First-principles data

DD-r²SCAN gives interstitial Ta in monoclinic HfO2 (P21/c) (net spin 0 μB at charge +5 and 1 μB at charge +4) (remark: the same atoms are lower as another defect; an unsure charge correction; the host also self-traps holes; such barriers missed their lab check, and real ones can be far lower) a classical barrier to hole trapping by the defect in charge state +4, from configuration-coordinate curves of 0.75 eV and a Marcus hole-capture barrier, q = +4 of 0.65 eV.